DFT results

InGaSTe in Pm, +1.6% biaxial strain in the (001) plane; r²SCAN; direction-averaged hole mass mh (harmonic mean) 1.200 m_0
SnBiSbTe4, two-dimensional structure, +3% in-plane uniaxial strain perpendicular to the shortest lattice vector; LAK; direction-averaged hole mass mh (harmonic mean) 0.349 m_0
orthorhombic Sb2Te3 in Pnma, biaxially strained by +2% in the (100) plane; PBE+D3(BJ) (remark: doubtful); direction-averaged hole mass mh (harmonic mean) 0.225 m_0 [experimental value: unstrained Sb2Te3 (trigonal, R-3m): hole mass 0.34 m_e (density-of-states)]
GaAl5P3As3 in P3m1, +1% biaxial strain in the (0001) plane; r²SCAN; direction-averaged hole mass mh (harmonic mean) 0.307 m_0; strain energy 2.474 meV/atom; mean in-plane stress σ∥ (positive = tensile) 1.803 GPa
monoclinic TiSi3O8 in C2/m; revTPSS; direction-averaged hole mass mh (harmonic mean) 1.418 m_0
orthorhombic BiF3; r²SCAN+D3(BJ) (remark: doubtful); direction-averaged hole mass mh (harmonic mean) 2.622 m_0
BaSrZr2O6 in P4/mmm; LDA (remark: doubtful); direction-averaged hole mass mh (harmonic mean) 1.183 m_0
tetragonal KLaSn2O6 in P4/mmm; PBE (remark: doubtful); direction-averaged hole mass mh (harmonic mean) 2.098 m_0
LaLuO3 in R-3c, at 12 GPa; PBEsol; direction-averaged hole mass mh (harmonic mean) 0.934 m_0
orthorhombic BaPbSn2O6 in Amm2, biaxially strained by +1% in the (001) plane; PBE (remark: doubtful); direction-averaged hole mass mh (harmonic mean) 1.450 m_0
hexagonal BiBr3 in P6322, biaxially strained by -4.5% in the (0001) plane, cell otherwise fixed; r²SCAN+D3(BJ); direction-averaged hole mass mh (harmonic mean) 2.228 m_0; strain energy 31.80 meV/atom; mean in-plane stress σ∥ (positive = tensile) -3.852 GPa
monoclinic InGa2Al3N6 in Cm, external pressure of 8 GPa; r²SCAN (remark: doubtful); direction-averaged hole mass mh (harmonic mean) 0.807 m_0